Relaxed structures from a DFT study of interstitial O at the B core of the 30° Shockley partial in BAs (F-43m)

They can include metastable forms and reference structures, such as a clean host or a free molecule. Learned potentials proposed many of the starting structures, and made any amorphous part.

The defect in the perfect supercell (As288B288O), relaxed in r2SCAN:
577
Lattice="17.5808 -16.5754 0 17.5808 16.5754 0 0 0 13.5337" pbc="T T T"
As 17.561 -14.506 0.005
B 19.507 -13.816 0.008
As 13.665 -11.739 0.002
As 19.485 -11.743 0.02
B 21.416 -11.052 0.035
B 15.615 -11.048 0.003
As 9.768 -8.975 0
As 15.621 -8.975 0.001
As 21.474 -8.98 0.003
B 11.719 -8.282 0
B 17.574 -8.285 0.002
As 11.72 -6.209 0
As 17.578 -6.213 0.001
B 7.817 -5.52 0.001
B 13.673 -5.519 0
B 19.532 -5.525 0
As 19.534 -3.453 0.001
As 25.395 -3.458 -0.001
As 31.256 -3.452 0.002
As 7.815 -3.448 0
As 13.674 -3.447 0
B 3.907 -2.761 0.001
B 15.629 -2.759 0.001
B 21.489 -2.764 0
B 27.348 -2.765 0
As 3.9 -0.691 0
As 15.631 -0.687 0.002
As 21.49 -0.692 0.001
As 27.346 -0.692 0.001
As 33.201 -0.691 0.003
B 11.724 0.009 0
B 17.585 0.001 0.002
B 23.443 -0.001 0.001
B 29.298 0 0.001
B 35.151 -0.002 0.003
As 17.591 2.073 0.004
As 23.444 2.071 0.001
As 29.296 2.072 0.001
B 13.694 2.769 0.008
B 19.544 2.763 0.003
B 25.396 2.763 0.001
B 31.247 2.764 0.002
As 13.766 4.841 0.045
As 19.551 4.836 0.005
As 25.398 4.836 0.001
B 15.693 5.53 0.03
B 21.5 5.527 0.003
B 27.348 5.528 0.001
As 15.655 7.603 0.009
As 21.497 7.599 0.002
B 11.739 8.292 0
B 17.601 8.294 0.006
B 23.448 8.291 0.002
As 11.729 10.361 0.001
As 17.592 10.364 0.003
As 23.446 10.363 0.001
B 13.682 11.053 0.002
B 19.542 11.053 0.003
As 19.536 13.124 0.002
B 15.626 13.813 0.002
B 16.589 -13.812 1.696
As 16.582 -11.739 1.7
As 22.457 -11.741 1.689
B 12.69 -11.046 1.693
B 18.527 -11.049 1.704
As 12.694 -8.974 1.692
As 18.548 -8.977 1.694
As 24.422 -8.982 1.682
B 8.793 -8.283 1.692
B 14.646 -8.283 1.693
B 20.504 -8.286 1.694
As 8.793 -6.211 1.692
As 14.648 -6.211 1.692
As 20.508 -6.215 1.693
As 26.375 -6.219 1.689
B 10.744 -5.517 1.691
B 16.602 -5.522 1.692
B 22.464 -5.529 1.689
B 28.329 -5.526 1.691
As 16.604 -3.45 1.693
As 22.465 -3.457 1.691
As 28.325 -3.455 1.692
As 4.886 -3.45 1.692
As 10.744 -3.443 1.69
B 6.838 -2.757 1.691
B 12.698 -2.756 1.692
B 18.559 -2.762 1.693
B 24.419 -2.765 1.691
B 30.277 -2.763 1.693
As 0.971 -0.69 1.693
As 6.835 -0.685 1.689
As 12.699 -0.684 1.692
As 18.561 -0.69 1.694
As 24.418 -0.693 1.692
As 30.273 -0.691 1.693
B 2.924 0.001 1.692
B 8.789 0.01 1.687
B 14.656 0.002 1.695
B 20.515 -0.001 1.693
B 26.37 -0.001 1.692
B 32.225 0 1.694
As 2.919 2.072 1.692
As 8.789 2.081 1.681
As 14.662 2.073 1.698
As 20.518 2.071 1.694
As 26.37 2.071 1.693
As 32.22 2.072 1.694
B 4.874 2.763 1.689
B 10.747 2.769 1.688
B 16.618 2.764 1.698
B 22.47 2.762 1.694
B 28.321 2.764 1.693
As 10.753 4.84 1.688
As 16.646 4.837 1.711
As 22.475 4.835 1.694
As 28.321 4.837 1.692
B 6.844 5.523 1.664
B 12.719 5.529 1.698
B 18.588 5.527 1.705
B 24.424 5.527 1.693
As 12.711 7.6 1.694
As 18.575 7.6 1.697
As 24.424 7.599 1.693
B 8.798 8.285 1.684
B 14.665 8.291 1.695
B 20.524 8.291 1.695
As 14.658 10.362 1.694
As 20.519 10.363 1.694
B 16.611 11.053 1.694
B 22.47 11.054 1.693
As 16.605 13.123 1.693
B 18.557 13.814 1.693
As 17.571 -14.503 3.384
B 19.524 -13.812 3.383
As 13.661 -11.738 3.386
As 19.524 -11.74 3.383
B 15.609 -11.047 3.386
B 21.483 -11.05 3.382
As 9.768 -8.975 3.384
As 15.62 -8.974 3.385
As 21.486 -8.978 3.382
B 11.719 -8.282 3.384
B 17.574 -8.284 3.385
B 23.444 -8.291 3.377
As 11.72 -6.209 3.383
As 17.578 -6.213 3.384
As 23.443 -6.219 3.381
B 7.817 -5.52 3.384
B 13.673 -5.519 3.384
B 19.532 -5.524 3.384
B 25.397 -5.528 3.381
As 19.535 -3.453 3.384
As 25.395 -3.456 3.383
As 31.255 -3.453 3.384
As 7.815 -3.448 3.383
As 13.674 -3.447 3.384
B 3.907 -2.76 3.384
B 9.767 -2.754 3.382
B 15.628 -2.76 3.385
B 21.489 -2.765 3.383
B 27.348 -2.764 3.384
As 3.904 -0.689 3.383
As 9.766 -0.682 3.381
As 15.631 -0.689 3.386
As 21.491 -0.693 3.384
As 27.346 -0.692 3.384
As 33.203 -0.69 3.384
B 5.857 0.003 3.382
B 11.721 0.007 3.384
B 17.586 0 3.386
B 23.443 -0.001 3.384
B 29.297 0 3.384
B 35.156 0.001 3.384
As 5.856 2.075 3.38
As 11.722 2.079 3.384
As 17.59 2.071 3.388
As 23.445 2.071 3.385
As 29.295 2.072 3.384
B 7.811 2.767 3.375
B 13.679 2.766 3.387
B 19.544 2.763 3.387
B 25.396 2.763 3.385
B 31.245 2.764 3.385
As 7.816 4.837 3.369
As 13.687 4.838 3.391
As 19.558 4.835 3.39
As 25.398 4.835 3.385
B 9.775 5.527 3.38
B 15.645 5.527 3.389
B 21.505 5.526 3.388
B 27.348 5.528 3.384
As 9.773 7.598 3.38
As 15.64 7.599 3.387
As 21.499 7.599 3.386
B 11.729 8.288 3.384
B 17.593 8.29 3.386
B 23.449 8.291 3.385
As 11.725 10.359 3.384
As 17.588 10.362 3.385
As 23.447 10.363 3.384
B 13.679 11.051 3.385
B 19.54 11.053 3.385
As 19.536 13.124 3.384
B 15.627 13.813 3.384
B 16.591 -13.812 5.073
As 16.589 -11.739 5.072
As 22.459 -11.741 5.072
B 12.689 -11.046 5.077
B 18.54 -11.048 5.069
As 12.693 -8.973 5.076
As 18.551 -8.976 5.074
As 24.421 -8.979 5.071
B 8.794 -8.284 5.076
B 14.646 -8.283 5.076
B 20.508 -8.287 5.073
As 8.793 -6.211 5.075
As 14.648 -6.211 5.076
As 20.51 -6.215 5.074
As 26.374 -6.217 5.074
B 10.744 -5.518 5.076
B 16.602 -5.522 5.076
B 22.465 -5.528 5.073
B 28.328 -5.526 5.076
As 4.885 -3.451 5.075
As 16.604 -3.45 5.077
As 22.466 -3.455 5.075
As 28.325 -3.454 5.075
As 10.743 -3.445 5.075
B 6.837 -2.759 5.074
B 12.697 -2.756 5.076
B 18.559 -2.762 5.076
B 24.419 -2.765 5.075
B 30.277 -2.762 5.076
As 0.971 -0.69 5.075
As 6.834 -0.687 5.074
As 12.697 -0.684 5.077
As 18.561 -0.691 5.077
As 24.418 -0.693 5.076
As 30.274 -0.691 5.075
B 2.924 0 5.074
B 8.788 0.006 5.073
B 14.653 0.004 5.077
B 20.515 -0.001 5.076
B 26.371 -0.001 5.076
B 32.225 0.001 5.075
As 2.92 2.072 5.073
As 8.787 2.078 5.07
As 14.655 2.075 5.079
As 20.519 2.071 5.077
As 26.37 2.071 5.076
As 32.221 2.073 5.074
B 4.874 2.763 5.071
B 10.744 2.768 5.077
B 16.612 2.764 5.078
B 22.471 2.762 5.077
B 28.321 2.764 5.076
As 10.749 4.839 5.076
As 16.627 4.837 5.075
As 22.477 4.835 5.078
As 28.321 4.837 5.077
B 6.838 5.526 5.068
B 12.71 5.528 5.082
B 18.577 5.527 5.075
B 24.425 5.527 5.077
As 12.708 7.599 5.077
As 18.571 7.599 5.076
As 24.424 7.599 5.076
B 8.796 8.287 5.073
B 14.662 8.29 5.077
B 20.522 8.29 5.076
As 14.657 10.361 5.076
As 20.517 10.362 5.076
B 16.61 11.052 5.076
B 22.469 11.053 5.075
As 16.605 13.123 5.076
B 18.557 13.814 5.075
B 21.45 -11.05 6.747
As 17.564 -14.505 6.763
B 19.512 -13.815 6.759
As 13.665 -11.738 6.766
As 19.505 -11.743 6.758
B 15.616 -11.047 6.765
As 9.768 -8.975 6.768
As 15.621 -8.975 6.766
As 21.482 -8.978 6.765
B 11.719 -8.282 6.768
B 17.575 -8.285 6.766
B 23.443 -8.29 6.764
As 11.72 -6.209 6.768
As 17.578 -6.213 6.767
As 23.442 -6.217 6.765
B 7.816 -5.521 6.767
B 13.673 -5.519 6.768
B 19.533 -5.525 6.766
B 25.397 -5.526 6.766
As 7.814 -3.45 6.766
As 19.535 -3.453 6.767
As 25.395 -3.455 6.767
As 31.255 -3.452 6.767
As 13.674 -3.447 6.768
B 3.906 -2.763 6.766
B 9.766 -2.754 6.768
B 15.628 -2.759 6.768
B 21.489 -2.764 6.767
B 27.349 -2.764 6.768
As 3.9 -0.692 6.765
As 9.763 -0.681 6.768
As 15.63 -0.687 6.769
As 21.49 -0.692 6.768
As 27.347 -0.692 6.768
As 33.201 -0.691 6.766
B 5.853 -0.001 6.765
B 11.72 0.008 6.769
B 17.585 0.001 6.768
B 23.443 -0.002 6.768
B 29.298 0.001 6.767
B 35.152 -0.001 6.765
As 5.847 2.07 6.763
As 11.715 2.08 6.774
As 17.589 2.073 6.768
As 23.445 2.071 6.769
As 29.296 2.073 6.767
B 7.803 2.764 6.76
B 13.679 2.768 6.772
B 19.543 2.763 6.768
B 25.396 2.763 6.768
B 31.247 2.764 6.767
As 7.817 4.832 6.763
As 13.714 4.841 6.761
As 19.55 4.835 6.767
As 25.398 4.835 6.769
B 9.782 5.532 6.775
B 15.66 5.528 6.762
B 21.5 5.526 6.768
B 27.348 5.528 6.769
As 9.777 7.6 6.765
As 15.646 7.601 6.766
As 21.497 7.598 6.768
B 11.734 8.29 6.769
B 17.595 8.291 6.767
B 23.448 8.29 6.768
As 11.727 10.361 6.768
As 17.589 10.362 6.767
As 23.445 10.362 6.767
B 13.68 11.052 6.768
B 19.54 11.052 6.767
As 19.534 13.123 6.767
B 15.626 13.813 6.767
As 22.391 -11.752 8.438
B 4.842 2.742 8.448
As 10.828 4.857 8.437
B 6.765 5.532 8.403
B 12.765 5.537 8.445
B 16.591 -13.812 8.457
As 16.587 -11.74 8.456
B 12.692 -11.047 8.459
B 18.535 -11.049 8.454
As 12.694 -8.974 8.459
As 18.548 -8.977 8.457
As 24.419 -8.977 8.461
B 8.793 -8.283 8.46
B 14.647 -8.283 8.459
B 20.502 -8.288 8.457
As 8.793 -6.211 8.459
As 14.649 -6.211 8.459
As 20.508 -6.216 8.458
As 26.375 -6.218 8.458
B 10.744 -5.517 8.459
B 16.603 -5.522 8.459
B 22.463 -5.527 8.457
B 28.333 -5.526 8.461
As 4.881 -3.455 8.458
As 16.604 -3.45 8.459
As 22.465 -3.455 8.458
As 28.326 -3.454 8.459
As 10.744 -3.444 8.459
B 6.836 -2.763 8.457
B 12.698 -2.755 8.459
B 18.559 -2.762 8.459
B 24.419 -2.765 8.459
B 30.279 -2.761 8.459
As 0.964 -0.695 8.457
As 6.827 -0.694 8.458
As 12.699 -0.682 8.46
As 18.561 -0.69 8.46
As 24.419 -0.693 8.46
As 30.274 -0.69 8.459
B 2.914 -0.01 8.456
B 8.783 0.013 8.46
B 14.655 0.005 8.46
B 20.514 -0.001 8.46
B 26.371 -0.001 8.46
B 32.226 0.001 8.459
As 2.896 2.062 8.451
As 8.765 2.091 8.461
As 14.661 2.077 8.46
As 20.517 2.072 8.46
As 26.371 2.071 8.46
As 32.222 2.072 8.458
B 10.742 2.785 8.471
B 16.616 2.765 8.46
B 22.47 2.763 8.46
B 28.322 2.764 8.46
As 16.631 4.838 8.457
As 22.473 4.835 8.46
As 28.323 4.836 8.46
B 18.578 5.527 8.458
B 24.423 5.527 8.46
As 12.727 7.609 8.457
As 18.571 7.599 8.459
As 24.423 7.6 8.46
B 8.808 8.284 8.461
B 14.674 8.296 8.458
B 20.521 8.289 8.459
As 14.663 10.366 8.459
As 20.516 10.36 8.459
B 16.613 11.053 8.459
B 22.468 11.05 8.458
As 16.604 13.123 8.459
B 18.555 13.81 8.458
B 19.512 -13.817 10.15
As 19.497 -11.743 10.147
As 21.474 -8.98 10.149
B 23.43 -8.29 10.145
As 23.439 -6.218 10.148
B 25.395 -5.531 10.149
B 9.767 -2.75 10.15
As 9.766 -0.675 10.149
As 5.756 1.982 10.149
B 7.664 2.663 10.13
As 7.335 4.672 10.14
B 15.669 5.53 10.15
As 9.841 7.646 10.146
As 17.564 -14.505 10.15
As 13.665 -11.739 10.151
B 21.439 -11.053 10.152
B 15.616 -11.048 10.15
As 9.768 -8.975 10.151
As 15.621 -8.975 10.15
B 11.72 -8.282 10.151
B 17.574 -8.286 10.15
As 11.72 -6.209 10.15
As 17.578 -6.214 10.15
B 7.816 -5.52 10.151
B 13.673 -5.519 10.151
B 19.532 -5.525 10.15
As 19.535 -3.453 10.151
As 25.395 -3.458 10.15
As 7.815 -3.447 10.15
As 13.674 -3.447 10.151
As 31.263 -3.443 10.152
B 3.892 -2.782 10.151
B 15.628 -2.758 10.151
B 21.488 -2.764 10.15
B 27.348 -2.765 10.151
As 3.872 -0.724 10.151
As 15.631 -0.687 10.152
As 21.49 -0.692 10.151
As 27.346 -0.693 10.151
As 33.203 -0.688 10.151
B 5.812 -0.058 10.151
B 11.723 0.014 10.15
B 17.585 0.002 10.152
B 23.443 -0.001 10.151
B 29.298 0 10.151
B 35.153 0 10.151
As 11.732 2.088 10.152
As 17.59 2.074 10.152
As 23.444 2.071 10.152
As 29.297 2.072 10.151
B 13.691 2.772 10.153
B 19.543 2.764 10.152
B 25.396 2.763 10.151
B 31.248 2.764 10.151
As 13.729 4.844 10.156
As 19.55 4.836 10.152
As 25.397 4.836 10.152
B 21.499 5.527 10.152
B 27.348 5.528 10.151
B 10.089 5.601 10.213
As 15.649 7.602 10.152
As 21.497 7.599 10.152
B 11.776 8.327 10.153
B 17.596 8.29 10.152
B 23.448 8.291 10.151
As 11.751 10.381 10.153
As 17.588 10.359 10.152
As 23.445 10.363 10.151
B 19.536 11.045 10.151
B 13.695 11.068 10.153
As 19.526 13.111 10.151
B 15.631 13.819 10.151
O 8.955 4.942 10.634
B 16.591 -13.813 11.844
As 16.586 -11.74 11.844
B 12.692 -11.047 11.843
B 18.534 -11.05 11.847
As 12.694 -8.974 11.843
As 18.547 -8.977 11.843
As 24.405 -8.999 11.823
B 8.793 -8.283 11.843
B 14.647 -8.283 11.843
B 20.501 -8.288 11.843
As 8.793 -6.21 11.842
As 14.649 -6.211 11.842
As 20.508 -6.216 11.842
As 26.371 -6.228 11.84
B 10.744 -5.517 11.842
B 16.603 -5.522 11.842
B 22.463 -5.528 11.84
B 28.33 -5.529 11.842
As 4.883 -3.453 11.843
As 16.604 -3.45 11.843
As 22.465 -3.456 11.842
As 28.324 -3.456 11.843
As 10.744 -3.443 11.841
B 6.838 -2.759 11.843
B 12.698 -2.754 11.842
B 18.558 -2.762 11.843
B 24.418 -2.766 11.842
B 30.278 -2.763 11.843
As 0.963 -0.696 11.845
As 6.832 -0.687 11.841
As 12.699 -0.682 11.842
As 18.561 -0.69 11.843
As 24.418 -0.693 11.842
As 30.274 -0.691 11.843
B 2.91 -0.012 11.845
B 8.788 0.031 11.834
B 14.655 0.005 11.844
B 20.514 0 11.843
B 26.371 -0.001 11.843
B 32.226 0 11.843
As 2.891 2.057 11.849
As 8.778 2.117 11.819
As 14.663 2.077 11.846
As 20.517 2.072 11.844
As 26.371 2.071 11.843
As 32.221 2.072 11.843
B 10.774 2.804 11.835
B 16.618 2.766 11.846
B 22.47 2.763 11.843
B 28.322 2.764 11.843
As 16.633 4.838 11.85
As 22.473 4.835 11.844
As 28.322 4.836 11.843
B 18.58 5.527 11.846
B 24.423 5.527 11.843
As 18.572 7.6 11.845
As 24.423 7.6 11.843
B 8.801 8.269 11.831
B 14.686 8.305 11.849
B 20.522 8.29 11.844
As 14.669 10.372 11.845
As 20.517 10.361 11.844
B 16.617 11.057 11.845
B 22.469 11.052 11.844
As 16.606 13.125 11.844
B 18.555 13.81 11.844
As 22.333 -11.756 11.887
B 4.831 2.741 11.851
As 10.981 4.875 11.915
B 6.659 5.505 11.871
B 12.869 5.549 11.903
As 12.748 7.616 11.853
B 23.439 -8.297 13.525
As 23.44 -6.222 13.53
B 25.396 -5.53 13.531
B 9.766 -2.75 13.53
As 9.765 -0.674 13.527
B 5.853 0.002 13.532
As 5.848 2.073 13.53
As 11.728 2.081 13.532
B 7.804 2.77 13.52
As 7.816 4.835 13.484
B 9.809 5.532 13.507
As 9.783 7.597 13.526
